Relaxed structures from a DFT study of interstitial Zn in BiSbTe3 (P2/m)

They can include metastable forms and reference structures, such as a clean host or a free molecule. Learned potentials proposed many of the starting structures, and made any amorphous part.

A periodic cell (Bi10Sb10Te30Zn, charge +2), relaxed in r2SCAN+rVV10:
51
Lattice="-7.5259 8.6777 0.0044 5.0161 4.3389 10.3884 2.5098 8.6777 -10.3928" pbc="T T T"
Sb 1.254 10.851 -8.46
Bi -2.404 12.901 -8.488
Te 0.022 8.684 -6.763
Te 3.727 10.856 -6.681
Te 0.109 12.975 -6.725
Te -3.784 15.179 -6.64
Zn 2.512 8.667 -5.842
Te -1.223 6.497 -3.766
Te -1.216 15.186 -3.782
Te -1.209 10.871 -3.733
Te -5.181 13.013 -3.714
Te 2.381 13.032 -3.678
Te 2.409 8.689 -3.295
Bi 5.048 12.948 -2.101
Bi -2.606 13.017 -2.091
Sb 1.223 15.183 -2.051
Bi -2.496 8.667 -2.043
Sb -6.319 10.79 -2.022
Bi -2.339 17.387 -2.001
Sb 1.114 6.36 -1.892
Sb 1.117 10.99 -1.844
Te -0.04 4.298 0.008
Te -3.76 6.492 -0.022
Te 3.737 6.542 0.016
Te -0.026 8.683 0.008
Te -3.782 10.855 -0.016
Te 3.769 10.859 0.021
Te 7.5 12.991 -0.026
Te -0.102 13.083 0.01
Te 3.759 15.162 0.009
Te 0.02 17.359 0.048
Bi 2.579 4.475 1.888
Bi -4.986 8.662 1.937
Sb 6.243 10.818 1.899
Bi 2.3 12.996 1.929
Sb -1.214 6.516 2.023
Bi 2.448 8.723 2.05
Sb -1.301 10.845 2.011
Sb -1.27 15.27 2.098
Te -2.442 8.659 3.677
Te 5.059 8.713 3.711
Te -2.458 13.018 3.694
Te 1.215 6.506 3.757
Te 1.149 10.865 3.768
Te 1.207 15.202 3.752
Te 3.789 6.482 6.586
Te -3.701 10.834 6.587
Te -0.104 8.687 6.671
Te -0.094 13.02 6.681
Bi 2.499 8.632 8.297
Sb -1.224 10.852 8.405

A periodic cell (Bi10Sb10Te30Zn), relaxed in r2SCAN+rVV10:
51
Lattice="-7.5259 8.6777 0.0044 5.0161 4.3389 10.3884 2.5098 8.6777 -10.3928" pbc="T T T"
Sb 1.274 10.874 -8.306
Bi -2.508 13.022 -8.304
Te 0.101 8.662 -6.619
Te 3.733 10.845 -6.558
Te 0.084 12.997 -6.619
Te -3.749 15.26 -6.615
Te -4.866 13.551 -3.753
Te -1.143 6.476 -3.652
Te -1.246 10.83 -3.681
Te -1.131 15.198 -3.678
Te -1.23 19.512 -3.68
Te 2.387 8.749 -3.557
Te 2.383 12.986 -3.595
Bi -2.498 8.63 -1.984
Bi -2.493 13.048 -1.965
Bi -2.482 17.333 -1.96
Sb 1.276 6.564 -1.853
Sb 1.206 10.86 -1.88
Bi 4.984 12.975 -1.949
Sb 1.234 15.162 -1.884
Zn -6.255 10.855 -1.01
Te 0.014 0.036 0.034
Te 0.016 4.293 0.047
Te -3.763 10.862 0.011
Te -3.802 6.49 0.06
Te -0.04 8.696 0.107
Te 3.749 10.823 0.075
Te -0.017 13.023 0.131
Te -3.739 15.169 0.081
Te 3.787 15.178 0.093
Te -0.024 17.301 0.097
Bi 2.507 4.352 2.108
Sb -1.266 6.549 2.091
Bi -5.006 8.721 2.069
Bi 2.507 8.652 2.059
Sb -1.201 10.862 2.111
Sb 6.288 10.873 2.12
Bi 2.511 13.017 2.079
Sb -1.216 15.196 2.079
Te 1.133 6.489 3.792
Te -2.425 8.656 3.766
Te 5.116 8.679 3.764
Te 1.273 10.788 3.796
Te -2.454 12.98 3.774
Te 1.224 15.178 3.839
Te 3.406 6.471 6.562
Te 0.038 12.574 6.611
Te -0.114 8.652 6.82
Sb -1.229 15.226 6.784
Bi 2.506 8.672 8.463
Sb -1.283 10.79 8.505

A periodic cell (Bi10Sb10Te30Zn, charge +1, atomic moments summing to 0.6 μB), relaxed in r2SCAN+rVV10:
51
Lattice="-7.5259 8.6777 0.0044 5.0161 4.3389 10.3884 2.5098 8.6777 -10.3928" pbc="T T T"
Sb 1.228 10.812 -8.459
Bi -2.469 13.05 -8.315
Te 0.079 8.661 -6.714
Te 3.745 10.747 -6.669
Te 0.124 12.973 -6.721
Te -3.83 15.258 -6.676
Zn -2.466 17.352 -5.218
Te -1.194 6.502 -3.794
Te -1.226 10.873 -3.783
Te -5.123 13.021 -3.697
Te 2.386 13.06 -3.686
Te -1.226 15.278 -3.73
Te 2.481 8.701 -3.639
Bi -2.465 8.668 -2.069
Bi -2.532 13.02 -2.069
Bi 4.974 12.983 -2.083
Sb 1.239 6.476 -1.992
Sb -6.289 10.823 -2.004
Sb 1.213 10.87 -1.986
Sb 1.29 15.22 -1.939
Bi -2.504 17.367 -1.81
Te 0.02 4.336 -0.01
Te -3.713 6.477 -0.032
Te 3.753 6.488 0.031
Te 0.002 8.676 -0.007
Te -3.749 10.866 -0.043
Te 3.718 10.872 0.021
Te -0.014 13.017 0.004
Te 7.488 13.013 -0.044
Te 3.766 15.186 -0.006
Te 0.041 17.359 0.026
Bi -5.022 8.664 1.793
Sb -1.211 6.472 1.965
Sb -1.229 10.889 1.975
Sb 6.216 10.863 1.961
Sb -1.233 15.21 1.992
Bi 2.535 4.331 2.062
Bi 2.469 8.684 2.059
Bi 2.458 13.052 2.087
Te -2.478 8.657 3.618
Te 5.106 8.679 3.674
Te -2.395 13.012 3.687
Te 1.227 6.481 3.769
Te 1.199 10.854 3.782
Te 1.218 15.231 3.784
Te 3.8 6.462 6.595
Te -0.071 8.686 6.705
Te -3.688 10.776 6.673
Te -0.086 13.018 6.701
Bi 2.567 8.643 8.293
Sb -1.193 10.829 8.413

A periodic cell (Bi10Sb10Te30Zn, charge +2), relaxed in r2SCAN+rVV10:
51
Lattice="-7.5259 8.6777 0.0044 5.0161 4.3389 10.3884 2.5098 8.6777 -10.3928" pbc="T T T"
Bi -2.558 13.011 -8.351
Sb 1.288 10.906 -8.294
Te 0.104 13.02 -6.66
Te 0.132 8.684 -6.646
Te 3.78 10.881 -6.589
Te -3.78 15.187 -6.571
Te -1.14 6.448 -3.779
Te 2.436 8.656 -3.671
Te -1.144 10.819 -3.748
Te -5.016 12.997 -3.665
Te -1.143 15.186 -3.727
Te 2.452 13.074 -3.63
Bi -2.45 8.591 -2.122
Sb 1.312 6.444 -1.995
Bi -2.399 13.007 -2.034
Bi 5.061 13.016 -1.979
Bi -2.487 17.342 -2.045
Sb 1.239 15.197 -1.869
Sb 1.19 10.659 -1.845
Sb -6.061 10.888 -1.828
Te 0.04 4.327 0.017
Te -3.777 6.526 -0.002
Te -7.47 8.691 0.002
Te 0.049 8.652 -0.033
Te -3.666 10.773 -0.014
Te 3.816 10.879 -0.012
Te 0.04 12.985 0.05
Te -3.705 15.177 0.007
Te 3.808 15.2 0.044
Te 0.011 17.381 0.036
Bi 2.64 4.23 1.932
Bi 2.657 8.794 1.939
Sb -1.402 6.476 1.958
Sb -1.197 15.184 2.007
Bi -4.994 8.696 2.125
Sb -1.109 10.857 2.091
Sb 6.332 10.866 2.07
Bi 2.555 13.057 2.068
Te 1.236 6.515 3.378
Te -2.384 8.635 3.736
Te 5.156 8.664 3.703
Te -2.362 12.983 3.706
Te 1.298 10.834 3.804
Te 1.244 15.187 3.796
Zn 1.287 6.526 5.936
Te 3.856 6.505 6.663
Te -0.065 8.64 6.746
Te -3.694 10.876 6.671
Te -0.077 13.051 6.744
Bi 2.581 8.696 8.443
Sb -1.353 11.018 8.551

A periodic cell (Bi10Sb10Te30Zn, charge +2), relaxed in r2SCAN+rVV10:
51
Lattice="-7.5259 8.6777 0.0044 5.0161 4.3389 10.3884 2.5098 8.6777 -10.3928" pbc="T T T"
Sb 1.041 10.821 -8.476
Bi -2.56 13.045 -8.305
Te 0.032 8.7 -6.69
Te 0.056 12.982 -6.692
Te -3.817 15.232 -6.612
Zn 3.713 10.865 -4.483
Te -1.216 6.492 -3.78
Te -1.211 10.857 -3.748
Te -5.159 13.014 -3.689
Te 2.376 13 -3.674
Te -1.258 15.23 -3.745
Te 2.374 8.747 -3.646
Bi -2.47 8.677 -2.066
Bi -2.559 13.015 -2.069
Sb -6.29 10.788 -2.019
Bi 5.014 13.044 -1.986
Bi -2.541 17.369 -2.001
Sb 1.116 6.328 -1.874
Sb 1.168 10.874 -1.884
Sb 1.088 15.358 -1.873
Te -0.018 4.324 -0.065
Te -3.736 6.446 -0.047
Te 3.742 6.562 -0.036
Te -0.026 8.664 0.017
Te -3.775 10.848 -0.021
Te 3.739 10.881 0.019
Te 7.495 13.016 -0.023
Te -0.064 13.061 0.017
Te 3.674 15.213 -0.04
Te -0.018 17.38 -0.033
Bi 2.588 4.466 1.91
Bi -4.96 8.575 1.904
Bi 2.479 8.734 2.039
Sb -1.271 10.853 1.981
Bi 2.383 13.02 2.014
Sb -1.178 6.523 2.07
Sb 6.235 10.917 2.066
Sb -1.266 15.224 2.055
Te 1.163 2.184 3.353
Te -2.431 8.654 3.676
Te 5.075 8.71 3.718
Te -2.442 13.016 3.685
Te 1.231 6.508 3.78
Te 1.169 10.855 3.771
Te 1.17 15.2 3.791
Te 3.805 6.454 6.577
Te -3.75 10.859 6.635
Te -0.151 8.724 6.713
Te -0.072 13.004 6.695
Bi 2.498 8.599 8.237
Sb -1.118 10.892 8.53

A periodic cell (Bi20Sb20Te60Zn, charge +1, atomic moments summing to 0.6 μB), relaxed in r2SCAN+rVV10:
101
Lattice="10.0357 4.3389 -10.3972 -2.5098 13.0166 10.3928 12.5419 4.3389 10.384" pbc="T T T"
Te 7.591 4.348 -6.687
Te 11.215 6.508 -6.642
Te 13.894 6.546 -3.754
Te 9.975 4.369 -3.699
Te 6.337 6.539 -3.739
Te 9.967 8.705 -3.664
Bi 5.028 4.337 -2.041
Sb 8.761 6.516 -1.982
Sb 16.303 6.547 -1.973
Bi 12.559 8.69 -2.03
Sb 8.812 10.852 -1.949
Te 3.762 2.163 -0.014
Te 7.519 4.33 -0.022
Te 3.761 6.511 -0.008
Te 11.291 6.505 -0.001
Te 7.534 8.687 0.013
Te 15.059 8.688 -0.001
Te 22.57 8.674 -0.008
Te 11.291 10.855 0.006
Te 7.57 13.022 0.056
Sb 13.768 15.202 1.941
Bi 2.494 4.326 2.022
Bi 10.044 4.347 1.991
Sb 6.293 6.501 1.973
Sb 13.81 6.524 1.985
Bi 10.024 8.678 2.031
Sb 6.29 10.838 2.03
Sb 21.339 10.842 1.978
Sb 13.815 10.866 1.992
Bi 17.57 13.025 2
Sb 6.29 15.201 2.032
Bi 10.009 17.361 2.032
Bi 2.474 8.652 2.063
Bi 17.536 8.706 2.076
Bi 10.043 13.019 2.085
Te 5.086 4.313 3.656
Te 1.158 6.471 3.742
Te 8.716 6.478 3.73
Te 5.075 8.647 3.688
Te 12.612 8.675 3.684
Te 5.083 13.01 3.712
Te 12.635 13.031 3.691
Te 20.142 13.007 3.668
Te 16.254 15.246 3.69
Te 12.605 17.352 3.658
Te 16.22 6.511 3.76
Te 8.715 10.833 3.771
Te 16.234 10.887 3.758
Te 8.718 15.193 3.775
Te 3.836 6.508 6.634
Te 11.361 6.47 6.618
Te 3.823 10.841 6.608
Te 11.375 10.845 6.614
Te 3.827 15.199 6.611
Te 11.392 15.198 6.634
Te 7.453 4.351 6.706
Te -0.063 8.682 6.727
Te 7.461 8.669 6.677
Te 14.982 8.681 6.692
Te 7.46 13.023 6.671
Te 14.991 13.029 6.714
Te 18.855 15.264 6.69
Te 15.051 17.367 6.764
Bi 10.058 8.651 8.297
Bi 2.498 13.014 8.297
Bi 10.053 13.013 8.31
Bi 10.067 17.384 8.317
Bi 10.021 4.338 8.381
Sb 6.254 6.514 8.398
Sb 13.78 6.489 8.382
Bi 2.533 8.673 8.352
Sb -1.225 10.831 8.447
Sb 6.252 10.832 8.351
Sb 13.784 10.836 8.389
Bi 17.548 13.006 8.387
Sb 6.252 15.195 8.351
Sb 13.781 15.155 8.427
Bi 17.57 17.362 8.61
Te 8.801 10.811 10.325
Te 4.971 13.012 10.328
Te 8.795 15.209 10.326
Te 8.779 6.511 10.387
Te 5.025 8.683 10.383
Te 12.537 8.668 10.376
Te 1.255 10.848 10.391
Te 12.538 13.01 10.369
Te 16.29 15.166 10.438
Te 12.547 17.365 10.396
Te 16.284 19.561 10.441
Bi 7.511 13.011 12.148
Sb 11.296 10.804 12.341
Sb 3.731 15.182 12.334
Sb 11.307 15.228 12.332
Bi 15.034 17.361 12.456
Te 10.038 13.008 13.994
Te 6.232 15.105 14.081
Te 13.692 15.177 14.131
Te 10.094 17.345 14.053
Zn 7.564 13.019 15.566
Te 8.833 15.135 17.084
Te 12.449 17.341 17.076

A periodic cell (Bi20Sb20Te60Zn, charge +2), relaxed in r2SCAN+rVV10:
101
Lattice="10.0357 4.3389 -10.3972 -2.5098 13.0166 10.3928 12.5419 4.3389 10.384" pbc="T T T"
Te 7.589 4.336 -6.684
Te 11.222 6.489 -6.666
Te 6.34 6.516 -3.779
Te 13.884 6.529 -3.752
Te 9.977 4.342 -3.719
Te 9.967 8.678 -3.721
Bi 5.024 4.346 -2.071
Bi 12.565 8.749 -2.092
Sb 8.765 6.529 -2.047
Sb 8.782 10.839 -1.983
Sb 16.205 6.64 -1.849
Te 3.762 2.17 -0.029
Te 7.523 4.344 -0.032
Te 3.758 6.499 -0.012
Te 11.311 6.545 -0.009
Te 7.538 8.687 -0.011
Te 15.026 8.734 0.008
Te 22.533 8.67 -0.026
Te 18.825 10.81 -0.026
Te 11.298 10.861 -0.011
Te 7.579 13.019 0.021
Bi 10.105 4.463 1.849
Bi 17.611 12.886 1.845
Sb 13.798 15.161 1.861
Bi 9.868 17.349 1.87
Bi 2.488 4.336 2.014
Sb 6.292 6.522 1.981
Sb 13.836 6.524 2.014
Bi 2.497 8.655 2.041
Bi 10.023 8.719 2.037
Sb 6.291 10.843 2.002
Sb 21.342 10.834 2
Sb 6.254 15.161 2.03
Bi 17.547 8.649 2.054
Sb 13.795 10.877 2.057
Bi 10.046 13.019 2.068
Te 5.087 4.345 3.643
Te 12.576 17.368 3.594
Te 8.733 6.504 3.708
Te 5.089 8.677 3.685
Te 12.608 8.7 3.707
Te 16.26 10.873 3.74
Te 5.075 13.007 3.703
Te 20.108 12.992 3.672
Te 12.628 13.052 3.694
Te 8.708 15.21 3.739
Te 16.254 15.16 3.677
Te 1.182 6.488 3.767
Te 16.244 6.502 3.777
Te 8.714 10.864 3.777
Zn 15.059 17.358 4.5
Te 3.839 6.525 6.58
Te 11.354 6.484 6.596
Te 3.834 10.84 6.596
Te 11.363 10.83 6.602
Te 3.834 15.187 6.601
Te 11.376 15.18 6.637
Te 18.892 15.178 6.638
Te 7.423 4.334 6.679
Te -0.072 8.665 6.673
Te 7.472 8.668 6.657
Te 14.981 8.667 6.666
Te 7.457 13.014 6.661
Te 14.97 12.996 6.719
Te 14.978 17.357 7.051
Bi 10.015 4.274 8.25
Sb 6.269 6.539 8.333
Sb 13.773 6.505 8.342
Bi 2.51 8.693 8.321
Bi 10.067 8.668 8.309
Sb -1.248 10.84 8.34
Bi 2.535 13.022 8.315
Bi 10.041 13.002 8.304
Bi 10.064 17.371 8.322
Sb 13.788 10.813 8.391
Sb 6.26 10.854 8.358
Bi 17.572 13.012 8.358
Sb 6.267 15.194 8.351
Sb 13.713 15.033 8.518
Bi 17.698 17.321 8.453
Te 5.016 13.009 10.347
Te 5.004 8.678 10.368
Te 12.53 8.652 10.377
Te 1.26 10.838 10.369
Te 8.789 10.835 10.363
Te 12.514 12.961 10.397
Te 8.794 15.182 10.36
Te 16.308 15.17 10.407
Te 12.528 17.367 10.406
Te 16.305 19.537 10.397
Bi 7.576 13.012 12.31
Sb 3.743 15.244 12.259
Sb 11.293 10.787 12.419
Sb 11.308 15.184 12.398
Bi 15.032 17.342 12.422
Te 10.092 17.372 14.047
Te 10.098 13.004 14.061
Te 6.216 15.219 14.069
Te 13.728 15.176 14.147
Te 8.855 15.142 16.994
Te 12.472 17.347 17.051

A periodic cell (Bi20Sb20Te60Zn), relaxed in r2SCAN+rVV10:
101
Lattice="10.0357 4.3389 -10.3972 -2.5098 13.0166 10.3928 12.5419 4.3389 10.384" pbc="T T T"
Te 7.586 4.382 -6.706
Te 11.265 6.594 -6.714
Te 10.154 4.796 -3.859
Te 6.331 6.527 -3.773
Te 13.904 6.525 -3.754
Te 9.954 8.758 -3.682
Bi 5 4.377 -2.036
Sb 16.303 6.508 -1.996
Sb 8.78 6.586 -1.996
Bi 12.555 8.695 -2.037
Sb 8.757 10.891 -1.991
Te 7.543 4.319 -0.054
Te 11.264 6.493 -0.055
Te 3.766 2.183 -0.012
Te 3.787 6.565 -0.016
Te 7.495 8.719 0
Te 15.032 8.665 0.006
Te 18.807 10.85 0
Te 11.287 10.855 -0.016
Te 7.502 13.04 0.028
Te 15.031 12.986 0.024
Te 11.284 15.184 0
Sb 13.785 6.517 1.945
Bi 10.025 4.349 2.033
Bi 2.512 4.379 1.969
Sb 6.282 6.534 2.04
Bi 2.495 8.689 2.014
Bi 10.034 8.671 1.968
Bi 17.535 8.687 2.027
Sb 13.808 10.841 1.989
Sb 6.288 10.852 1.959
Sb 21.342 10.874 1.97
Bi 10.016 13.021 2.013
Bi 17.545 13.008 2.031
Sb 6.273 15.198 2.011
Sb 13.799 15.169 2.047
Bi 10.026 17.371 2.006
Te 5.085 4.343 3.677
Te 1.194 6.524 3.74
Te 8.728 6.516 3.743
Te 16.149 6.514 3.692
Te 5.087 8.681 3.683
Te 12.591 8.665 3.665
Te 8.74 10.794 3.68
Te 5.075 13.036 3.686
Te 12.601 13.022 3.688
Te 20.14 13.037 3.679
Te 8.723 15.208 3.749
Te 12.608 17.374 3.686
Te 16.225 10.851 3.76
Te 16.244 15.197 3.761
Te 3.35 15.2 6.439
Te 3.832 6.514 6.633
Te 11.354 6.502 6.63
Te 11.388 10.828 6.639
Te 3.839 10.852 6.644
Te 7.659 12.561 6.571
Te 11.338 15.176 6.623
Te 18.881 15.218 6.618
Te 7.458 4.334 6.701
Te 7.445 8.608 6.719
Te -0.069 8.695 6.704
Te 14.955 8.704 6.7
Te 14.978 13.029 6.677
Sb 6.267 15.188 6.692
Te 14.982 17.362 6.69
Bi 17.573 13.035 8.326
Bi 10.051 17.387 8.344
Bi 10.045 4.346 8.359
Sb 6.252 6.488 8.403
Sb 13.775 6.52 8.396
Bi 2.527 8.691 8.357
Bi 10.051 8.671 8.354
Sb 6.275 10.783 8.421
Sb -1.283 10.854 8.406
Sb 13.795 10.868 8.385
Bi 2.49 13.018 8.367
Bi 10.062 12.989 8.365
Sb 13.77 15.192 8.382
Bi 17.56 17.368 8.353
Zn 6.261 15.187 9.294
Te 5.035 13.037 10.346
Te 8.74 15.183 10.342
Te 12.539 4.355 10.39
Te 12.541 8.698 10.373
Te 8.779 10.836 10.399
Te 12.549 13.037 10.398
Te 16.296 15.205 10.377
Te 12.539 17.35 10.38
Te 16.311 19.54 10.404
Sb 11.307 10.859 12.38
Bi 7.518 13.007 12.429
Sb 3.769 15.197 12.395
Sb 11.314 15.194 12.433
Bi 15.033 17.365 12.394
Te 10.092 13.021 14.086
Te 6.202 15.193 14.139
Te 13.722 15.202 14.14
Te 10.082 17.363 14.077
Te 8.838 15.192 17.026
Te 12.442 17.332 17.104

A periodic cell (Bi20Sb20Te60Zn, charge +2), relaxed in r2SCAN+rVV10:
101
Lattice="10.0357 4.3389 -10.3972 -2.5098 13.0166 10.3928 12.5419 4.3389 10.384" pbc="T T T"
Te 7.57 4.318 -6.671
Te 11.217 6.483 -6.631
Te 13.887 6.558 -3.757
Te 9.969 4.379 -3.7
Te 6.328 6.524 -3.722
Te 9.951 8.717 -3.662
Bi 12.532 8.69 -2.072
Bi 5.015 4.326 -2.031
Sb 8.771 6.514 -1.984
Sb 16.223 6.678 -1.83
Sb 8.913 10.862 -1.825
Te 3.741 2.154 -0.016
Te 7.522 4.338 -0.007
Te 3.757 6.484 0.024
Te 11.296 6.532 -0.002
Te 7.536 8.678 0.028
Te 15.033 8.704 -0.028
Te 18.834 10.778 -0.046
Te 11.285 10.858 -0.028
Te 7.524 13.027 0.029
Sb 13.655 15.206 1.832
Bi 17.639 12.918 1.863
Bi 10.017 4.35 2.008
Sb 6.284 6.488 2.013
Sb 13.784 6.504 2.019
Bi 2.486 8.661 2.047
Sb 6.27 10.834 2.021
Sb 21.319 10.766 2.035
Sb 6.282 15.167 2.016
Bi 9.997 17.36 1.998
Bi 2.498 4.313 2.051
Bi 10.027 8.671 2.056
Bi 17.531 8.655 2.054
Sb 13.832 10.922 2.112
Bi 9.989 13.022 2.071
Te 16.232 15.177 3.362
Te 12.591 17.326 3.641
Te 5.081 4.304 3.682
Te 5.072 8.655 3.695
Te 12.609 8.682 3.705
Te 16.255 10.871 3.744
Te 5.074 13.008 3.701
Te 12.599 13.037 3.7
Te 20.125 12.989 3.655
Te 1.179 6.482 3.758
Te 8.717 6.493 3.756
Te 16.223 6.501 3.766
Te 8.714 10.837 3.773
Te 8.708 15.188 3.763
Zn 16.286 15.188 5.926
Te 3.821 6.523 6.612
Te 11.351 6.492 6.588
Te 3.837 10.874 6.614
Te 3.825 15.203 6.63
Te 11.366 15.21 6.643
Te 7.444 4.35 6.709
Te -0.075 8.669 6.718
Te 7.452 8.7 6.669
Te 14.959 8.662 6.727
Te 11.36 10.818 6.66
Te 7.464 13.037 6.69
Te 18.84 15.193 6.662
Te 14.991 17.353 6.737
Te 14.982 13.043 6.759
Bi 10.06 4.313 8.287
Bi 10.018 8.641 8.315
Bi 2.543 8.705 8.311
Sb -1.301 10.834 8.347
Bi 2.51 13.023 8.336
Bi 10.054 13.02 8.33
Bi 10.058 17.413 8.317
Sb 13.774 6.445 8.362
Sb 6.253 6.551 8.351
Sb 6.266 10.867 8.381
Bi 17.581 12.98 8.441
Sb 6.263 15.205 8.374
Bi 17.568 17.375 8.445
Sb 13.734 15.198 8.487
Sb 13.697 10.668 8.556
Te 8.793 10.834 10.349
Te 5 13.021 10.349
Te 8.809 15.236 10.346
Te 12.52 8.632 10.362
Te 5.001 8.664 10.357
Te 1.191 10.843 10.355
Te 12.531 13.014 10.398
Te 16.295 15.191 10.421
Te 12.53 17.377 10.407
Te 16.294 19.541 10.403
Te 20.047 21.676 10.369
Bi 7.588 13.127 12.289
Sb 11.294 10.842 12.396
Sb 3.772 15.174 12.361
Sb 11.309 15.187 12.396
Bi 15.027 17.347 12.429
Te 10.094 13.001 14.055
Te 6.209 15.167 14.101
Te 13.725 15.168 14.148
Te 10.086 17.349 14.075
Te 8.828 15.145 17.002
Te 12.463 17.334 17.06

A periodic cell (Bi10Sb10Te30Zn, charge +2), relaxed in r2SCAN+rVV10:
51
Lattice="-7.5259 8.6777 0.0044 5.0161 4.3389 10.3884 2.5098 8.6777 -10.3928" pbc="T T T"
Sb 1.355 10.904 -8.385
Bi -2.466 12.978 -8.406
Te 0.104 8.612 -6.748
Te 0.105 13.006 -6.691
Te -3.825 15.188 -6.681
Te 3.737 10.867 -6.593
Zn 1.3 6.602 -5.176
Te -1.18 15.182 -3.781
Te -1.18 6.525 -3.689
Te -1.224 10.872 -3.734
Te 2.407 13.02 -3.698
Te 2.425 8.646 -3.596
Te -5.13 13.114 -3.63
Bi 5.026 12.974 -2.074
Bi -2.537 8.724 -1.984
Sb -6.35 10.813 -1.994
Sb 1.147 10.892 -1.953
Bi -2.486 13.067 -2.017
Sb 1.295 15.179 -2.04
Bi -2.418 17.313 -2.025
Sb 1.247 6.547 -1.734
Te -3.759 6.518 0.01
Te 3.768 6.529 0.03
Te -7.511 8.707 -0.021
Te -0.02 8.716 0.026
Te 3.765 10.844 -0.011
Te -3.779 10.874 0.01
Te -0.003 13.032 -0.006
Te 3.786 15.177 0.004
Te 0.025 17.341 -0.005
Te -0.01 4.323 0.054
Sb 6.289 10.845 1.763
Sb -1.266 6.532 2.046
Bi -5.022 8.746 2.013
Bi 2.434 8.723 2.037
Bi 2.464 12.98 2.004
Bi 2.508 4.39 2.081
Sb -1.282 10.884 2.064
Sb -1.173 15.222 2.056
Te 5.11 8.737 3.646
Te -2.443 8.679 3.719
Te -2.41 13.033 3.734
Te 1.206 6.536 3.792
Te 1.184 10.865 3.791
Te 1.238 15.185 3.764
Te 3.797 6.5 6.61
Te -3.712 10.825 6.616
Te -0.056 8.704 6.689
Te -0.093 13.044 6.705
Bi 2.526 8.631 8.392
Sb -1.233 10.837 8.373

A periodic cell (Bi10Sb10Te30Zn, charge +2), relaxed in r2SCAN+rVV10:
51
Lattice="-7.5259 8.6777 0.0044 5.0161 4.3389 10.3884 2.5098 8.6777 -10.3928" pbc="T T T"
Sb 1.235 10.793 -8.434
Bi -2.452 13.038 -8.332
Te 0.073 8.669 -6.696
Te 3.746 10.783 -6.662
Te 0.132 12.968 -6.716
Te -3.796 15.258 -6.67
Zn -2.447 17.351 -5.236
Te -1.18 6.505 -3.788
Te -1.202 10.863 -3.774
Te 2.496 8.688 -3.652
Te -5.126 13.013 -3.71
Te 2.384 13.06 -3.684
Te -1.229 15.244 -3.734
Te -1.218 19.46 -3.727
Bi -2.457 8.664 -2.067
Bi -2.555 13 -2.051
Bi 4.96 12.998 -2.064
Sb 1.243 6.463 -1.977
Sb -6.287 10.801 -2.044
Sb 1.201 10.884 -1.978
Sb 1.28 15.238 -1.966
Bi -2.503 17.361 -1.803
Te 0.016 4.343 0.004
Te -3.742 6.483 -0.038
Te 3.745 6.48 0.023
Te -0.001 8.676 -0.008
Te -3.742 10.872 -0.034
Te 3.745 10.874 0.026
Te -0.012 13.007 -0.005
Te 7.49 13.005 -0.046
Te 3.765 15.185 -0.007
Te 0.041 17.368 0.029
Bi -5.022 8.671 1.782
Bi 2.56 4.35 2.049
Sb -1.196 6.447 1.953
Sb -1.236 10.91 1.958
Sb 6.207 10.893 1.952
Sb -1.232 15.23 2.027
Bi 2.458 8.688 2.057
Bi 2.445 13.051 2.085
Te -2.49 8.663 3.632
Te 5.1 8.69 3.679
Te -2.39 13.027 3.707
Te 1.205 6.489 3.765
Te 1.179 10.849 3.779
Te 1.208 15.223 3.789
Te 3.812 6.468 6.589
Te -0.072 8.682 6.687
Te -0.079 13.003 6.693
Bi 2.58 8.645 8.294
Sb -1.196 10.8 8.421

A periodic cell (Bi10Sb10Te30Zn), relaxed in r2SCAN+rVV10:
51
Lattice="-7.5259 8.6777 0.0044 5.0161 4.3389 10.3884 2.5098 8.6777 -10.3928" pbc="T T T"
Te 2.459 8.661 -10.311
Sb 1.269 10.857 -8.359
Bi -2.553 13.006 -8.252
Te 0.125 8.733 -6.683
Te 3.706 10.822 -6.577
Te 0.092 12.995 -6.644
Te -3.834 15.168 -6.539
Te -0.916 6.881 -3.833
Te -1.223 10.857 -3.679
Te -1.268 15.117 -3.675
Te -1.262 19.498 -3.664
Te 2.485 8.712 -3.616
Te -5.123 12.982 -3.619
Te 2.393 13.04 -3.616
Bi -2.478 8.638 -1.95
Bi 5.001 12.999 -1.964
Sb 1.261 6.511 -1.904
Sb -6.272 10.781 -1.95
Sb 1.24 10.816 -1.929
Bi -2.534 12.967 -1.95
Sb 1.153 15.131 -1.89
Bi -2.511 17.323 -1.939
Zn -2.53 4.297 -1.027
Te -0.016 4.324 -0.06
Te -3.774 6.435 0.017
Te 0.024 8.63 0.039
Te 3.747 15.209 0.04
Te -3.792 10.789 0.066
Te 3.752 10.829 0.069
Te -0.025 12.961 0.1
Te -3.74 15.155 0.113
Te -0.009 17.338 0.11
Sb -1.263 6.484 2.025
Sb -1.274 10.794 1.994
Sb 6.277 10.841 2.041
Sb -1.253 15.15 2.04
Bi 2.473 4.304 2.073
Bi -5.072 8.658 2.102
Bi 2.505 8.666 2.072
Bi 2.477 13.021 2.136
Te -2.485 8.599 3.692
Te 5.105 8.628 3.741
Te -2.411 12.898 3.687
Te 1.169 6.467 3.784
Te 1.181 10.818 3.801
Te 1.206 15.162 3.857
Te 4.005 6.106 6.505
Te -0.537 8.643 6.73
Bi 2.485 8.678 6.69
Te -0.041 12.937 6.776
Sb -1.327 10.831 8.517
